Relaxed structures from a DFT study of the etch step (*Ge)SiBr3 + HBr(g) → *GeH + SiBr4(g) (HBr breaking the last Si-Ge back bond) on Ge(111), with one H on each top Ge atom

They can include metastable forms, forms that only their symmetry keeps from distorting, and reference structures, such as a clean host or a free molecule. Many lattices were held, and may come from another functional. Learned potentials proposed many of the starting structures, and made any amorphous part.

A slab (4 Br, 54 Ge, 18 H and 1 Si atoms), relaxed in r2SCAN+rVV10 with the first 27 atoms held:
77
Lattice="11.9997 0 0 -5.9999 10.3921 0 0 0 25" pbc="T T F"
H 0 0 6
H 4 0 6
H 8 0 6
H -2 3.464 6
H 2 3.464 6
H 6 3.464 6
H -4 6.928 6
H 0 6.928 6
H 4 6.928 6
Ge 0 0 7.541
Ge 4 0 7.541
Ge 8 0 7.541
Ge -2 3.464 7.541
Ge 2 3.464 7.541
Ge 6 3.464 7.541
Ge -4 6.928 7.541
Ge 0 6.928 7.541
Ge 4 6.928 7.541
Ge 0 2.309 8.358
Ge 4 2.309 8.358
Ge 8 2.309 8.358
Ge -2 5.773 8.358
Ge 2 5.773 8.358
Ge 6 5.773 8.358
Ge -4 9.237 8.358
Ge 0 9.237 8.358
Ge 4 9.237 8.358
Ge -0.003 2.312 10.796
Ge 3.999 2.315 10.79
Ge 8.003 2.308 10.794
Ge -1.998 5.768 10.792
Ge 2.001 5.774 10.804
Ge 5.998 5.771 10.805
Ge -4.004 9.233 10.789
Ge 0.008 9.234 10.789
Ge 4.001 9.236 10.804
Ge 2.003 1.153 11.587
Ge 5.999 1.152 11.587
Ge 10.002 1.152 11.625
Ge 0.003 4.619 11.624
Ge 4 4.619 11.639
Ge 8.003 4.617 11.618
Ge -1.996 8.082 11.579
Ge 2.006 8.081 11.635
Ge 6 8.078 11.634
Ge 2.011 1.149 14.016
Ge 5.996 1.148 14.015
Ge -1.993 8.089 14.004
Ge 10.003 1.153 14.072
Ge 0.007 4.617 14.071
Ge 4.003 4.592 14.099
Ge 8.009 4.618 14.061
Ge 1.991 8.09 14.092
Ge 6.023 8.089 14.09
Ge 0.023 0.018 14.842
Ge 7.987 0.019 14.845
Ge 6.025 3.435 14.839
Ge -3.961 6.93 14.838
Ge -0.022 6.932 14.841
Ge -1.995 10.384 14.813
Ge 1.992 3.432 14.852
Ge -1.993 3.463 14.852
Ge 4.007 6.923 14.859
H 0.096 0.065 16.385
H 7.919 0.067 16.389
H 1.974 3.349 16.393
H 6.066 3.353 16.38
H -1.995 3.466 16.402
H -3.881 6.962 16.382
H -0.102 6.973 16.384
H -1.991 10.355 16.36
Si 3.992 6.932 17.248
Br 2.213 5.899 18.084
Br 5.775 5.878 18.092
Br 4.019 8.981 18.095
H 4.486 3.595 18.52
Br 4.101 2.225 18.651

A slab (4 Br, 54 Ge, 18 H and 1 Si atoms), relaxed in r2SCAN+rVV10 with the first 27 atoms held:
77
Lattice="11.9997 0 0 -5.9999 10.3921 0 0 0 25" pbc="T T F"
H 0 0 6
H 4 0 6
H 8 0 6
H -2 3.464 6
H 2 3.464 6
H 6 3.464 6
H -4 6.928 6
H 0 6.928 6
H 4 6.928 6
Ge 0 0 7.541
Ge 4 0 7.541
Ge 8 0 7.541
Ge -2 3.464 7.541
Ge 2 3.464 7.541
Ge 6 3.464 7.541
Ge -4 6.928 7.541
Ge 0 6.928 7.541
Ge 4 6.928 7.541
Ge 0 2.309 8.358
Ge 4 2.309 8.358
Ge 8 2.309 8.358
Ge -2 5.773 8.358
Ge 2 5.773 8.358
Ge 6 5.773 8.358
Ge -4 9.237 8.358
Ge 0 9.237 8.358
Ge 4 9.237 8.358
Ge -0.003 2.309 10.796
Ge 3.999 2.318 10.79
Ge 8.003 2.307 10.795
Ge -2 5.768 10.792
Ge 2.001 5.775 10.804
Ge 5.999 5.771 10.804
Ge -4.003 9.234 10.79
Ge 0.008 9.235 10.789
Ge 4.001 9.236 10.804
Ge 2.005 1.153 11.589
Ge 5.998 1.153 11.588
Ge 10.001 1.152 11.626
Ge 0.002 4.618 11.62
Ge 4 4.621 11.639
Ge 8.002 4.616 11.618
Ge -1.996 8.082 11.581
Ge 2.006 8.081 11.635
Ge 6.001 8.079 11.632
Ge 2.014 1.152 14.018
Ge 5.996 1.152 14.016
Ge -1.99 8.091 14.006
Ge 10.004 1.153 14.073
Ge 0.005 4.619 14.065
Ge 4.006 4.597 14.099
Ge 8.007 4.618 14.062
Ge 1.992 8.093 14.091
Ge 6.025 8.091 14.088
Ge 0.026 0.02 14.842
Ge 7.985 0.022 14.844
Ge 1.991 3.439 14.847
Ge 6.024 3.438 14.846
Ge -1.993 3.464 14.85
Ge -3.958 6.931 14.836
Ge -0.019 6.932 14.84
Ge -1.993 10.387 14.817
Ge 4.01 6.928 14.858
H 0.099 0.065 16.385
H 7.917 0.069 16.388
H 1.965 3.359 16.388
H 6.057 3.36 16.386
H -1.992 3.468 16.4
H -3.879 6.965 16.38
H -0.097 6.968 16.383
H -1.989 10.354 16.364
Si 4.015 6.947 17.247
Br 2.237 5.898 18.087
Br 5.796 5.905 18.087
Br 4.009 8.997 18.089
Br 4.019 2.2 18.61
H 3.997 3.626 18.627

A slab (4 Br, 54 Ge, 18 H and 1 Si atoms), relaxed in r2SCAN+rVV10 with the first 27 atoms held:
77
Lattice="11.9997 0 0 -5.9999 10.3921 0 0 0 25" pbc="T T F"
H 0 0 6
H 4 0 6
H 8 0 6
H -2 3.464 6
H 2 3.464 6
H 6 3.464 6
H -4 6.928 6
H 0 6.928 6
H 4 6.928 6
Ge 0 0 7.541
Ge 4 0 7.541
Ge 8 0 7.541
Ge -2 3.464 7.541
Ge 2 3.464 7.541
Ge 6 3.464 7.541
Ge -4 6.928 7.541
Ge 0 6.928 7.541
Ge 4 6.928 7.541
Ge 0 2.309 8.358
Ge 4 2.309 8.358
Ge 8 2.309 8.358
Ge -2 5.773 8.358
Ge 2 5.773 8.358
Ge 6 5.773 8.358
Ge -4 9.237 8.358
Ge 0 9.237 8.358
Ge 4 9.237 8.358
Ge -0.005 2.308 10.796
Ge 3.999 2.315 10.79
Ge 8.002 2.308 10.795
Ge -1.999 5.768 10.792
Ge 2 5.771 10.804
Ge 5.997 5.771 10.804
Ge -4.004 9.233 10.79
Ge 0.008 9.234 10.789
Ge 4 9.235 10.805
Ge 2.003 1.152 11.588
Ge 5.998 1.151 11.587
Ge 9.999 1.151 11.627
Ge 0.001 4.616 11.623
Ge 4 4.618 11.64
Ge 8.002 4.617 11.616
Ge -1.996 8.082 11.579
Ge 2.005 8.078 11.634
Ge 5.999 8.079 11.633
Ge 2.013 1.149 14.016
Ge 5.996 1.147 14.016
Ge -1.992 8.09 14.004
Ge 10.002 1.153 14.075
Ge 0.006 4.615 14.069
Ge 4.004 4.592 14.1
Ge 8.007 4.617 14.059
Ge 1.99 8.09 14.091
Ge 6.024 8.09 14.09
Ge 0.024 0.019 14.842
Ge 7.986 0.018 14.846
Ge 6.025 3.435 14.839
Ge -3.96 6.929 14.836
Ge -0.022 6.93 14.839
Ge -1.995 10.384 14.816
Ge 1.991 3.432 14.853
Ge -1.995 3.463 14.852
Ge 4.008 6.924 14.858
H 0.098 0.065 16.385
H 7.917 0.063 16.39
H 1.97 3.35 16.394
H 6.071 3.354 16.379
H -1.997 3.466 16.403
H -3.881 6.96 16.38
H -0.102 6.969 16.382
H -1.992 10.353 16.363
Si 3.993 6.934 17.248
Br 2.215 5.9 18.082
Br 5.777 5.876 18.087
Br 4.024 8.98 18.1
H 4.506 3.591 18.501
Br 4.09 2.229 18.624

A slab (4 Br, 54 Ge, 18 H and 1 Si atoms), relaxed in r2SCAN+rVV10 with the first 27 atoms held:
77
Lattice="11.9997 0 0 -5.9999 10.3921 0 0 0 25" pbc="T T F"
H 0 0 6
H 4 0 6
H 8 0 6
H -2 3.464 6
H 2 3.464 6
H 6 3.464 6
H -4 6.928 6
H 0 6.928 6
H 4 6.928 6
Ge 0 0 7.541
Ge 4 0 7.541
Ge 8 0 7.541
Ge -2 3.464 7.541
Ge 2 3.464 7.541
Ge 6 3.464 7.541
Ge -4 6.928 7.541
Ge 0 6.928 7.541
Ge 4 6.928 7.541
Ge 0 2.309 8.358
Ge 4 2.309 8.358
Ge 8 2.309 8.358
Ge -2 5.773 8.358
Ge 2 5.773 8.358
Ge 6 5.773 8.358
Ge -4 9.237 8.358
Ge 0 9.237 8.358
Ge 4 9.237 8.358
Ge -0.008 2.309 10.797
Ge 3.999 2.314 10.79
Ge 8.003 2.305 10.796
Ge -2 5.768 10.796
Ge 1.997 5.774 10.804
Ge 6.001 5.771 10.801
Ge -4.005 9.232 10.79
Ge 0.006 9.233 10.79
Ge 4 9.236 10.806
Ge 10 1.15 11.636
Ge 2.001 1.152 11.585
Ge 5.997 1.15 11.588
Ge 0.001 4.616 11.63
Ge 4.001 4.622 11.624
Ge 8 4.614 11.619
Ge -1.997 8.083 11.586
Ge 2.004 8.08 11.637
Ge 5.999 8.077 11.632
Ge 2.007 1.143 14.012
Ge 5.994 1.149 14.016
Ge -1.993 8.09 14.013
Ge 10.002 1.151 14.087
Ge -0.004 4.62 14.08
Ge 4.017 4.609 14.081
Ge 8.007 4.619 14.065
Ge 1.995 8.091 14.093
Ge 6.021 8.088 14.087
Ge 0.023 0.012 14.849
Ge 2.006 3.442 14.813
Ge 6.018 3.437 14.84
Ge -3.964 6.932 14.842
Ge -0.018 6.935 14.846
Ge -1.997 10.391 14.82
Ge 7.982 0.019 14.85
Ge 9.998 3.462 14.865
Ge 4.008 6.928 14.87
H 0.111 0.046 16.389
H 7.906 0.062 16.393
H 2.043 3.361 16.367
H 6.025 3.354 16.383
H 9.989 3.477 16.412
H -3.884 6.963 16.384
H -0.095 6.972 16.389
H -1.997 10.389 16.369
Si 4.011 6.926 17.261
H 0.969 2.751 17.608
Br 2.229 5.895 18.097
Br 5.796 5.893 18.08
Br 4.025 8.992 18.068
Br 0.082 2.316 18.648

A slab (4 Br, 54 Ge, 18 H and 1 Si atoms), relaxed in r2SCAN+rVV10 with the first 27 atoms held:
77
Lattice="11.9997 0 0 -5.9999 10.3921 0 0 0 25" pbc="T T F"
H 0 0 6
H 4 0 6
H 8 0 6
H -2 3.464 6
H 2 3.464 6
H 6 3.464 6
H -4 6.928 6
H 0 6.928 6
H 4 6.928 6
Ge 0 0 7.541
Ge 4 0 7.541
Ge 8 0 7.541
Ge -2 3.464 7.541
Ge 2 3.464 7.541
Ge 6 3.464 7.541
Ge -4 6.928 7.541
Ge 0 6.928 7.541
Ge 4 6.928 7.541
Ge 0 2.309 8.358
Ge 4 2.309 8.358
Ge 8 2.309 8.358
Ge -2 5.773 8.358
Ge 2 5.773 8.358
Ge 6 5.773 8.358
Ge -4 9.237 8.358
Ge 0 9.237 8.358
Ge 4 9.237 8.358
Ge -0.002 2.319 10.795
Ge 4 2.321 10.789
Ge 8.005 2.314 10.795
Ge -1.999 5.77 10.795
Ge 2 5.785 10.804
Ge 6 5.774 10.804
Ge -4.002 9.238 10.792
Ge 0.01 9.242 10.791
Ge 4.005 9.243 10.804
Ge 2.003 1.159 11.582
Ge 6 1.16 11.588
Ge 10.004 1.16 11.626
Ge 0.005 4.624 11.625
Ge 3.998 4.628 11.631
Ge 8.001 4.621 11.623
Ge -1.993 8.087 11.584
Ge 2.009 8.09 11.64
Ge 6.002 8.08 11.631
Ge 2.009 1.151 14.007
Ge 5.993 1.151 14.016
Ge -1.992 8.093 14.012
Ge 9.997 1.158 14.071
Ge 0.004 4.622 14.069
Ge 4.002 4.597 14.089
Ge 8.001 4.622 14.07
Ge 1.987 8.097 14.098
Ge 6.022 8.091 14.087
Ge 0.019 0.022 14.832
Ge 3.999 0.002 14.817
Ge 7.982 0.027 14.849
Ge 1.99 3.435 14.84
Ge 6.015 3.437 14.844
Ge -3.963 6.936 14.845
Ge -0.022 6.932 14.845
Ge -1.996 3.467 14.852
Ge 4.007 6.926 14.855
H 3.99 0.004 16.364
H 0.097 0.067 16.374
H 7.918 0.085 16.389
H 1.986 3.347 16.383
H 6.025 3.354 16.387
H -1.992 3.464 16.403
H -3.887 6.968 16.388
H -0.101 6.955 16.386
Si 4.026 6.921 17.245
Br 2.232 5.9 18.087
Br 5.796 5.891 18.091
Br 3.992 8.981 18.086
H 1.102 8.434 18.702
Br -0.093 9.215 18.703
